First-principles data

Al2B5N6P [R3m], +1.5% (0001) biaxial strain
functional: r2SCAN meta-GGA
strain perpendicular to the (0001) plane: -0.418 %

S3SiTl [P-31m], +0.5% (0001) biaxial strain
functional: r²SCAN+D3(BJ)
strain perpendicular to the (0001) plane: -0.249 %